Relaxed structures from a DFT study of an O vacancy near the interface of amorphous Al2O3 on ZnO(11-20)

They can include metastable forms and reference structures, such as a clean host or a free molecule. Learned potentials proposed many of the starting structures, and made any amorphous part.

A periodic cell (Al50O138Zn64, charge +2), relaxed in HSE06:
252
Lattice="11.2082 0 0 0 10.4233 0 0 0 24.4161" pbc="T T T"
Zn 7.602 2.182 0.195
Zn 7.639 7.207 0.304
O 7.554 0.068 0.422
O 3.976 7.188 0.491
Zn 9.549 10.134 0.538
O 9.805 1.691 0.581
Zn 3.839 5.176 0.578
O 1.886 4.646 0.724
Zn 1.929 7.926 0.721
Zn 3.767 0.137 0.849
O 3.816 2.117 0.782
Zn 1.889 2.659 0.775
O 9.561 7.348 0.76
Zn 9.426 5.228 0.886
O 7.517 5.403 0.863
O 2.064 9.793 0.873
O 6.764 2.236 2.145
Zn 6.77 0.146 2.213
Zn 4.454 7.977 2.189
Zn 10.409 2.495 2.26
O 4.716 4.638 2.273
Zn 6.632 4.737 2.321
O 4.915 9.844 2.299
O 10.392 9.784 2.314
O 1.104 1.974 2.373
Zn 4.827 2.642 2.373
O 10.421 4.5 2.351
Zn 1.058 5.234 2.44
O 1.146 7.188 2.424
Zn 10.493 7.83 2.384
Zn 1.049 10.41 2.365
O 7.618 9.821 3.836
Zn 9.544 0.002 3.95
O 3.93 1.975 3.947
O 9.524 1.962 3.929
Zn 7.674 2.569 3.922
O 3.963 7.223 3.863
Zn 3.909 0.006 3.978
Zn 2.04 2.585 4
O 2.035 4.567 3.986
O 7.622 4.563 3.956
Zn 3.878 5.229 3.96
Zn 9.499 5.152 3.993
O 9.535 7.148 3.978
Zn 2.037 7.835 4.04
O 2.051 9.8 3.987
Zn 7.862 7.977 4.29
O 6.728 1.961 5.518
O 4.837 4.585 5.54
O 4.86 9.77 5.542
Zn 6.704 0.001 5.568
O 1.122 1.945 5.602
Zn 4.857 2.603 5.588
Zn 10.464 2.566 5.584
O 10.45 4.546 5.583
Zn 1.114 5.156 5.642
Zn 6.708 5.178 5.588
O 1.153 7.141 5.628
O 6.729 7.172 5.569
Zn 4.853 7.805 5.568
Zn 10.514 7.764 5.64
O 10.436 9.742 5.559
Zn 1.105 10.392 5.62
O 7.665 9.723 7.119
O 3.942 1.931 7.17
O 9.545 1.907 7.185
Zn 2.067 2.546 7.247
Zn 7.684 2.548 7.177
O 2.058 4.525 7.226
O 7.661 4.528 7.153
Zn 9.537 5.134 7.25
Zn 3.916 5.162 7.213
O 3.948 7.142 7.164
O 9.53 7.122 7.202
O 2.053 9.739 7.2
Zn 3.917 10.376 7.192
Zn 9.536 10.351 7.241
Zn 2.076 7.763 7.277
Zn 7.669 7.754 7.283
O 6.77 1.886 8.777
Zn 4.905 2.533 8.799
Zn 10.492 2.495 8.833
O 4.86 4.515 8.801
O 10.472 4.477 8.835
Zn 6.729 5.127 8.792
Zn 10.488 7.724 8.841
Zn 4.872 7.751 8.821
O 4.88 9.723 8.758
O 10.467 9.701 8.839
Zn 6.754 10.329 8.805
Zn 1.119 10.351 8.848
O 1.164 1.909 8.864
Zn 1.13 5.108 8.886
O 1.149 7.096 8.871
O 6.741 7.108 8.865
O 7.685 4.458 10.333
O 9.602 1.804 10.443
O 4.002 1.909 10.4
Zn 7.742 2.478 10.394
Zn 3.929 5.111 10.445
O 9.57 7.044 10.423
O 3.969 7.092 10.424
O 2.064 9.685 10.404
O 7.71 9.655 10.358
Zn 3.915 10.348 10.377
Zn 2.13 2.514 10.504
O 2.06 4.506 10.491
Zn 9.557 5.049 10.511
Zn 2.099 7.721 10.49
Zn 7.707 7.692 10.502
Zn 9.586 10.232 10.566
O 4.939 9.705 11.918
O 6.811 1.811 12.047
Zn 10.642 2.347 12.031
Zn 6.823 5.06 12.02
O 1.316 1.766 12.149
Zn 4.903 2.467 12.084
O 10.542 4.326 12.084
O 4.919 4.491 12.08
Zn 10.475 7.591 12.095
Zn 4.886 7.717 12.075
Zn 6.824 10.203 12.078
Zn 1.17 5.068 12.234
O 6.747 7.046 12.24
O 1.232 7.13 12.243
O 10.542 9.575 12.207
Zn 1.218 10.217 12.161
O 8.034 4.105 13.129
O 9.235 6.487 13.207
O 8.097 9.236 13.173
O 2.682 9.381 13.214
O 9.318 1.517 13.422
O 3.739 1.58 13.378
Al 7.775 2.429 13.436
O 2.486 4.15 13.381
O 3.765 6.757 13.402
Al 4.165 10.298 13.502
Al 4.019 5.003 13.581
Al 7.872 7.543 13.587
Al 2.302 7.732 13.592
Al 9.677 4.803 13.651
Al 2.193 2.383 13.755
Al 9.604 9.928 13.903
O 0.585 2.861 14.365
O 0.218 5.528 14.359
O 5.556 9.968 14.443
O 11.106 0.253 14.614
Al 10.405 1.939 14.85
O 6.794 1.995 14.823
O 4.925 4.205 14.847
O 9.948 8.327 14.835
O 9.531 3.695 15.083
O 1.368 8.107 15.093
Al 11.15 7.057 15.151
Al 1.283 4.33 15.304
O 7.525 7.326 15.334
Al 6.798 0.261 15.369
O 8.557 10.374 15.51
O 2.434 0.356 15.74
O 2.735 5.545 15.699
Al 0.997 9.849 15.711
O 2.53 2.982 15.77
Al 6.158 3.227 15.941
Al 3.786 4.163 16.242
O 6.862 4.864 16.243
O 4.977 7.716 16.318
Al 8.98 7.806 16.27
Al 6.304 6.534 16.42
O 10.136 1.819 16.61
O 10.297 6.645 16.637
Al 3.165 1.525 16.849
Al 9.969 3.572 16.785
O 0.371 4.347 16.896
O 4.654 2.718 16.959
Al 3.436 6.755 16.958
O 6.337 0.07 17.052
Al 9.452 0.191 17.07
O 11.09 9.748 17.211
O 7.276 2.759 17.346
O 4.546 5.392 17.453
Al 5.016 9.14 17.588
O 1.722 6.825 17.709
O 8.717 8.797 17.684
O 3.959 0.106 17.861
Al 7.419 4.586 17.898
Al 0.186 5.92 17.959
O 7.201 6.581 17.998
O 9.181 4.434 18.147
Al 7.016 1.266 18.193
O 2.138 1.63 18.419
O 3.844 7.938 18.369
O 8.668 0.754 18.607
Al 7.583 8.088 18.849
O 2.764 4.188 18.86
Al 11.087 9.074 18.862
Al 4.502 4.483 18.989
Al 1.306 3.088 19.062
O 10.697 7.346 19.107
Al 2.336 7.686 19.113
O 6.131 9.089 19.122
Al 2.816 0.168 19.162
O 6.259 4.181 19.22
O 10.848 2.424 19.35
O 1.615 9.279 19.312
O 0.364 4.796 19.41
Al 9.957 3.974 19.728
O 6.285 1.477 19.888
Al 9.663 1.305 20.043
O 10.376 10.007 20.215
O 8.638 2.799 20.361
Al 5.692 10.267 20.382
Al 6.947 3.127 20.479
O 2.204 6.672 20.462
O 8.169 7.724 20.483
Al 2.337 4.833 20.62
Al 9.824 6.938 20.587
O 3.897 10.339 20.637
O 4.208 4.757 20.744
O 1.749 3.079 20.84
O 9.435 5.231 20.91
O 6.875 4.369 21.796
O 11.027 7.52 21.757
O 6.599 9.629 21.78
O 1.36 0.222 22.039
O 10.136 1.295 21.999
Al 7.091 7.825 22.017
Al 10.861 10.063 21.952
Al 5.288 5.111 22.058
Al 1.623 7.086 22.104
Al 1.616 2.029 22.171
O 5.481 6.878 22.174
O 1.887 5.281 22.334
Al 3.115 10.148 22.29
Al 8.584 4.924 22.47
O 2.925 8.302 22.524
O 3.25 1.618 22.71
O 8.365 6.762 22.809
O 6.054 1.609 23.407
Al 10.126 2.364 23.404
O 8.706 3.389 23.401
Al 4.576 7.974 23.374
O 10.191 9.228 23.364
O 0.674 2.904 23.472
O 4.636 4.224 23.471
O 10.318 5.327 23.535
Al 10.322 7.368 23.497
O 4.505 9.84 23.526
Al 6.336 10.211 23.508
Al 4.534 2.454 23.576
Al 0.867 5.02 23.698
O 0.913 6.963 23.878
O 6.412 8.353 23.868

A periodic cell (Al50O138Zn64, charge +1, net moment 1 μB), relaxed in HSE06:
252
Lattice="11.2082 0 0 0 10.4233 0 0 0 24.4161" pbc="T T T"
Zn 7.602 2.192 0.216
O 7.568 0.064 0.404
Zn 7.609 7.208 0.406
O 4.009 7.196 0.525
Zn 9.546 10.129 0.549
O 9.815 1.686 0.589
Zn 3.849 5.193 0.596
O 1.897 4.637 0.741
O 3.832 2.091 0.799
Zn 1.913 2.646 0.79
O 7.512 5.325 0.772
O 9.553 7.327 0.775
Zn 1.999 7.912 0.762
O 2.036 9.806 0.815
Zn 3.769 0.086 0.89
Zn 9.42 5.21 0.898
O 6.776 2.163 2.131
Zn 6.772 0.115 2.205
Zn 10.412 2.482 2.272
O 4.726 4.643 2.286
Zn 4.866 7.837 2.254
O 4.926 9.81 2.3
O 10.393 9.777 2.317
Zn 1.05 10.398 2.34
O 1.106 1.966 2.378
Zn 4.885 2.66 2.367
O 10.421 4.49 2.359
Zn 6.607 5.053 2.362
O 1.133 7.182 2.425
Zn 10.482 7.823 2.397
Zn 1.056 5.231 2.45
O 7.615 9.796 3.826
O 9.509 1.948 3.928
O 3.947 1.964 3.928
Zn 7.656 2.582 3.869
O 7.606 4.573 3.938
O 3.953 7.212 3.873
Zn 3.927 10.402 3.945
Zn 9.509 10.393 3.948
Zn 2.061 2.569 3.993
O 2.032 4.553 3.993
Zn 3.871 5.231 3.969
Zn 9.487 5.164 3.989
O 9.464 7.15 3.955
Zn 2.063 7.837 4.013
Zn 7.633 7.836 3.954
O 2.054 9.805 3.97
O 6.738 1.947 5.496
O 4.834 4.566 5.547
O 6.726 7.17 5.547
O 4.861 9.767 5.541
Zn 6.725 10.391 5.526
O 1.121 1.942 5.596
Zn 4.867 2.581 5.567
Zn 10.458 2.557 5.561
O 10.442 4.54 5.577
Zn 1.102 5.17 5.628
Zn 6.702 5.186 5.578
O 1.118 7.153 5.601
Zn 4.853 7.794 5.552
Zn 10.449 7.766 5.584
O 10.439 9.747 5.558
Zn 1.104 10.385 5.595
Zn 7.678 2.537 7.145
O 7.658 4.521 7.145
O 7.663 9.736 7.122
O 3.939 1.933 7.166
O 9.547 1.91 7.182
Zn 2.064 2.549 7.228
O 2.049 4.531 7.221
Zn 9.531 5.136 7.234
Zn 3.911 5.161 7.199
O 3.931 7.143 7.162
O 9.53 7.12 7.196
Zn 2.055 7.763 7.239
Zn 7.667 7.761 7.207
O 2.051 9.742 7.192
Zn 3.92 10.374 7.171
Zn 9.536 10.351 7.224
O 6.768 1.894 8.769
Zn 4.904 2.539 8.782
Zn 10.489 2.5 8.817
O 4.857 4.523 8.801
O 10.468 4.483 8.831
Zn 6.728 5.138 8.769
O 6.745 7.12 8.834
Zn 10.482 7.73 8.817
Zn 4.872 7.754 8.797
O 4.874 9.729 8.758
O 10.466 9.708 8.838
Zn 6.752 10.332 8.784
Zn 1.119 10.355 8.829
O 1.163 1.916 8.859
Zn 1.126 5.116 8.872
O 1.146 7.104 8.863
O 7.678 4.471 10.326
O 9.598 1.814 10.439
O 4 1.919 10.396
Zn 7.737 2.489 10.376
Zn 3.927 5.121 10.435
O 3.97 7.103 10.418
O 9.569 7.054 10.417
O 2.06 9.696 10.4
O 7.706 9.664 10.354
Zn 3.915 10.355 10.366
Zn 2.127 2.523 10.488
O 2.056 4.516 10.489
Zn 9.553 5.059 10.497
Zn 2.099 7.731 10.469
Zn 7.703 7.698 10.466
Zn 9.583 10.24 10.551
O 4.935 9.717 11.92
O 6.807 1.821 12.04
Zn 10.636 2.357 12.021
Zn 6.819 5.07 12.009
O 1.312 1.778 12.142
Zn 4.898 2.477 12.074
O 10.536 4.336 12.08
O 4.912 4.502 12.081
Zn 10.47 7.601 12.083
Zn 4.883 7.725 12.065
Zn 1.212 10.226 12.149
Zn 6.824 10.211 12.063
Zn 1.167 5.079 12.224
O 1.229 7.142 12.236
O 6.745 7.056 12.233
O 10.533 9.586 12.207
O 8.027 4.115 13.128
O 9.232 6.497 13.206
O 8.085 9.248 13.181
O 2.675 9.395 13.214
O 9.313 1.525 13.423
O 3.733 1.591 13.375
Al 7.768 2.437 13.43
O 2.479 4.162 13.385
O 3.76 6.768 13.4
Al 4.162 10.309 13.499
Al 9.671 4.812 13.647
Al 4.015 5.013 13.583
Al 7.867 7.551 13.582
Al 2.296 7.744 13.586
Al 2.185 2.393 13.745
Al 9.597 9.936 13.903
O 0.58 2.867 14.362
O 0.215 5.537 14.355
O 5.54 9.976 14.455
O 11.097 0.259 14.618
Al 10.399 1.947 14.849
O 6.791 1.999 14.819
O 4.92 4.212 14.849
O 9.941 8.335 14.836
O 9.526 3.703 15.081
Al 11.143 7.063 15.15
O 1.36 8.114 15.089
Al 1.282 4.339 15.302
O 7.522 7.327 15.333
Al 6.79 0.266 15.376
O 8.551 10.379 15.517
O 2.736 5.551 15.704
Al 0.986 9.852 15.716
O 2.421 0.361 15.751
O 2.52 2.989 15.778
Al 6.153 3.225 15.943
Al 3.783 4.162 16.247
O 6.857 4.863 16.25
O 4.976 7.713 16.33
Al 8.975 7.816 16.272
Al 6.307 6.535 16.427
O 10.132 1.827 16.61
O 10.293 6.656 16.639
Al 9.967 3.581 16.784
Al 3.157 1.524 16.86
O 4.649 2.708 16.947
O 0.362 4.365 16.884
Al 3.434 6.751 16.972
O 6.332 0.074 17.06
Al 9.449 0.199 17.077
O 11.081 9.747 17.218
O 7.268 2.754 17.347
O 4.54 5.384 17.465
Al 5.014 9.138 17.603
O 1.719 6.825 17.72
O 8.706 8.796 17.691
O 3.948 0.099 17.867
Al 7.412 4.578 17.907
Al 0.179 5.922 17.967
O 7.196 6.577 18.006
O 9.175 4.429 18.149
Al 7.014 1.266 18.207
O 2.141 1.634 18.438
O 3.844 7.929 18.383
O 8.67 0.755 18.614
O 2.768 4.19 18.888
Al 7.582 8.082 18.866
Al 11.082 9.067 18.872
Al 4.504 4.494 19.013
Al 1.307 3.091 19.094
O 10.689 7.34 19.12
Al 2.334 7.679 19.131
O 6.13 9.089 19.127
Al 2.815 0.165 19.18
O 6.258 4.173 19.231
O 1.612 9.274 19.313
O 10.851 2.417 19.365
O 0.354 4.786 19.401
Al 9.951 3.969 19.737
O 6.281 1.474 19.895
Al 9.666 1.299 20.063
O 10.375 9.998 20.223
O 8.633 2.79 20.358
Al 5.694 10.262 20.397
Al 6.946 3.125 20.503
O 2.199 6.666 20.479
O 8.168 7.719 20.496
Al 9.82 6.933 20.616
O 3.898 10.332 20.647
Al 2.357 4.832 20.657
O 4.22 4.76 20.766
O 1.751 3.083 20.864
O 9.438 5.221 20.923
O 6.881 4.369 21.809
O 11.036 7.517 21.771
O 6.612 9.63 21.78
O 1.367 0.214 22.035
O 10.144 1.286 22
Al 10.867 10.051 21.965
Al 5.298 5.106 22.092
Al 1.629 7.088 22.135
Al 7.106 7.821 22.061
Al 1.623 2.02 22.19
O 5.489 6.869 22.193
Al 3.123 10.141 22.317
O 1.901 5.282 22.359
Al 8.595 4.927 22.502
O 2.939 8.295 22.536
O 3.257 1.609 22.717
O 8.396 6.766 22.822
O 6.063 1.612 23.393
Al 10.136 2.353 23.415
O 8.718 3.369 23.386
Al 4.592 7.968 23.404
O 10.191 9.222 23.373
O 0.684 2.887 23.485
O 4.63 4.211 23.487
O 10.331 5.315 23.549
Al 10.316 7.363 23.518
O 4.521 9.834 23.536
Al 6.348 10.215 23.508
Al 4.538 2.438 23.599
Al 0.878 5.031 23.727
O 0.923 6.968 23.904
O 6.442 8.347 23.853

A periodic cell (Al50O138Zn64), relaxed in HSE06:
252
Lattice="11.2082 0 0 0 10.4233 0 0 0 24.4161" pbc="T T T"
Zn 7.597 2.208 0.226
O 7.572 0.059 0.406
O 4.022 7.189 0.54
O 9.817 1.677 0.599
Zn 3.873 5.197 0.618
Zn 7.521 7.24 0.646
Zn 9.536 10.122 0.564
O 7.485 5.269 0.698
O 3.841 2.072 0.814
Zn 1.925 2.636 0.794
O 1.903 4.631 0.753
O 9.509 7.323 0.795
Zn 2.04 7.893 0.78
O 2.04 9.799 0.799
Zn 3.784 0.053 0.919
Zn 9.371 5.2 0.917
O 6.782 2.12 2.121
Zn 6.771 0.101 2.213
Zn 10.412 2.48 2.277
O 4.76 4.656 2.292
Zn 5.117 7.762 2.313
O 4.937 9.773 2.309
O 10.399 9.771 2.321
Zn 1.053 10.39 2.324
O 1.106 1.962 2.381
Zn 4.928 2.698 2.359
O 10.417 4.49 2.36
Zn 6.591 5.403 2.386
O 1.123 7.177 2.428
Zn 10.47 7.812 2.403
Zn 1.051 5.227 2.457
Zn 7.495 7.739 3.728
Zn 7.644 2.618 3.827
O 7.615 9.758 3.818
O 9.495 1.941 3.925
O 3.961 1.959 3.912
O 7.588 4.591 3.896
O 3.946 7.217 3.875
O 9.421 7.158 3.946
Zn 3.941 10.387 3.924
Zn 9.482 10.374 3.941
Zn 2.079 2.562 3.983
O 2.038 4.548 3.996
Zn 3.88 5.242 3.954
Zn 9.465 5.179 3.979
Zn 2.078 7.837 3.997
O 2.057 9.81 3.965
O 6.745 1.941 5.475
Zn 4.877 2.575 5.546
Zn 10.452 2.555 5.539
O 4.835 4.561 5.548
Zn 6.704 5.2 5.544
O 6.729 7.178 5.522
Zn 4.86 7.79 5.535
Zn 10.412 7.767 5.547
O 4.863 9.769 5.543
Zn 6.74 10.37 5.488
O 1.12 1.945 5.591
O 10.437 4.54 5.567
Zn 1.095 5.178 5.612
O 1.097 7.161 5.591
O 10.439 9.752 5.557
Zn 1.102 10.384 5.577
Zn 7.673 2.534 7.115
O 7.652 4.52 7.13
O 7.663 9.744 7.121
O 3.939 1.939 7.16
O 9.546 1.915 7.178
Zn 2.063 2.554 7.211
O 2.043 4.537 7.217
Zn 9.525 5.139 7.215
Zn 3.911 5.165 7.181
O 3.923 7.147 7.16
O 9.527 7.122 7.192
Zn 2.045 7.766 7.214
Zn 7.661 7.764 7.152
O 2.049 9.748 7.189
Zn 3.921 10.376 7.155
Zn 9.534 10.354 7.21
Zn 6.728 5.145 8.746
O 6.767 1.9 8.761
Zn 4.901 2.545 8.768
Zn 10.486 2.506 8.804
O 4.854 4.53 8.799
O 10.464 4.489 8.827
O 6.745 7.127 8.817
Zn 10.476 7.734 8.799
Zn 4.871 7.757 8.78
O 4.87 9.735 8.758
O 10.464 9.715 8.838
Zn 6.75 10.336 8.767
Zn 1.119 10.36 8.816
O 1.162 1.923 8.855
Zn 1.123 5.123 8.86
O 1.143 7.111 8.858
O 7.672 4.479 10.319
O 9.595 1.821 10.437
O 3.998 1.926 10.392
Zn 7.732 2.495 10.362
Zn 3.924 5.127 10.426
O 3.968 7.11 10.415
O 9.567 7.06 10.413
Zn 7.7 7.703 10.441
O 2.055 9.704 10.4
O 7.701 9.671 10.351
Zn 3.913 10.361 10.359
Zn 2.123 2.528 10.479
O 2.051 4.524 10.487
Zn 9.549 5.064 10.486
Zn 2.096 7.737 10.457
Zn 9.58 10.246 10.542
O 4.931 9.723 11.922
O 6.803 1.825 12.037
Zn 10.631 2.361 12.017
Zn 6.815 5.073 12
O 1.308 1.782 12.141
Zn 4.892 2.481 12.069
O 10.53 4.34 12.079
O 4.906 4.507 12.083
Zn 10.464 7.604 12.078
Zn 4.878 7.727 12.06
Zn 1.206 10.229 12.143
Zn 6.822 10.214 12.054
Zn 1.163 5.083 12.22
O 1.224 7.147 12.234
O 6.74 7.059 12.229
O 10.525 9.589 12.209
O 8.019 4.117 13.127
O 9.226 6.499 13.204
O 8.074 9.25 13.185
O 2.669 9.399 13.216
O 9.306 1.526 13.423
O 3.728 1.595 13.375
Al 7.762 2.438 13.428
O 2.473 4.166 13.388
O 3.752 6.771 13.402
Al 4.157 10.312 13.499
Al 9.666 4.813 13.646
Al 4.009 5.016 13.586
Al 7.859 7.55 13.58
Al 2.288 7.748 13.585
Al 2.179 2.395 13.746
Al 9.588 9.935 13.907
O 0.572 2.867 14.361
O 0.209 5.539 14.354
O 5.528 9.978 14.465
O 11.087 0.257 14.623
O 6.786 1.997 14.818
O 9.931 8.332 14.839
Al 10.392 1.946 14.851
O 4.913 4.214 14.853
O 9.519 3.702 15.082
O 1.351 8.114 15.09
Al 11.136 7.062 15.156
Al 1.275 4.34 15.305
O 7.515 7.317 15.332
Al 6.781 0.266 15.384
O 8.543 10.379 15.521
O 2.733 5.548 15.711
Al 0.974 9.85 15.724
O 2.405 0.363 15.753
O 2.508 2.989 15.783
Al 6.146 3.215 15.949
Al 3.777 4.153 16.253
O 6.852 4.852 16.259
O 4.97 7.702 16.341
Al 8.964 7.81 16.276
Al 6.304 6.525 16.433
O 10.127 1.824 16.611
O 10.286 6.656 16.644
Al 9.963 3.579 16.787
Al 3.148 1.514 16.868
O 4.642 2.689 16.933
O 0.35 4.372 16.877
Al 3.429 6.74 16.987
O 6.324 0.072 17.067
Al 9.442 0.193 17.085
O 11.071 9.734 17.224
O 7.258 2.742 17.352
O 4.533 5.369 17.476
Al 5.009 9.127 17.617
O 1.711 6.818 17.731
O 8.691 8.79 17.691
O 3.931 0.08 17.866
Al 7.406 4.563 17.918
Al 0.167 5.916 17.983
O 7.19 6.568 18.01
Al 7.012 1.257 18.224
O 9.169 4.417 18.155
O 3.842 7.91 18.397
O 2.144 1.628 18.453
O 8.669 0.746 18.62
O 2.773 4.181 18.913
Al 7.576 8.072 18.877
Al 11.073 9.044 18.882
Al 4.503 4.501 19.041
Al 1.31 3.082 19.124
O 10.67 7.318 19.139
Al 2.33 7.665 19.148
O 6.126 9.084 19.13
Al 2.812 0.153 19.195
O 6.253 4.158 19.243
O 1.607 9.261 19.311
O 10.854 2.401 19.379
O 0.351 4.764 19.397
Al 9.948 3.953 19.748
O 6.277 1.464 19.907
Al 9.67 1.283 20.082
O 10.37 9.98 20.225
O 8.629 2.772 20.352
Al 5.699 10.247 20.418
Al 6.948 3.117 20.528
O 2.19 6.654 20.495
O 8.156 7.712 20.499
Al 2.365 4.824 20.692
Al 9.799 6.923 20.659
O 3.9 10.313 20.654
O 4.224 4.767 20.789
O 1.756 3.074 20.888
O 9.45 5.197 20.94
O 6.888 4.367 21.821
O 11.039 7.538 21.78
O 6.626 9.619 21.79
O 1.372 0.188 22.029
O 10.154 1.262 21.997
Al 10.87 10.017 21.971
Al 5.308 5.097 22.122
Al 7.131 7.806 22.112
Al 1.626 1.993 22.206
O 5.505 6.856 22.212
Al 1.619 7.09 22.158
Al 3.129 10.119 22.337
O 1.886 5.281 22.38
Al 8.613 4.924 22.544
O 2.946 8.279 22.547
O 3.262 1.583 22.725
O 8.473 6.778 22.79
O 6.066 1.602 23.386
Al 10.145 2.326 23.421
O 8.724 3.33 23.358
Al 4.61 7.95 23.43
O 10.179 9.219 23.386
O 0.692 2.843 23.5
O 4.617 4.191 23.493
Al 10.266 7.358 23.535
O 4.537 9.814 23.544
Al 6.361 10.203 23.517
Al 4.539 2.418 23.613
O 10.328 5.29 23.58
Al 0.875 5.056 23.762
O 0.904 6.973 23.924
O 6.479 8.325 23.857
